Within HSE06 on r2SCAN geometries, an O atom (bonded to 2 Ga and 1 Zn; 3.74 Å from the defect) at interstitial H (charge -1; as a hydroxyl; nearest metals Zn at 2.5 Å, In at 2.7 Å, In at 2.7 Å, Ga at 2.9 Å and Ga at 3.6 Å) in low-density amorphous structure of InGaZnO4 at 4.75 grams per cubic centimetre (remark: such values missed their lab check; a learned potential made the glass; it may ionize in a larger cell; metals trap two of the electrons, and in HSE06 such forms are almost never as stable as charge +1) is found to have a nuclear quadrupole coupling constant C_Q of ¹⁷O of 4.27 MHz.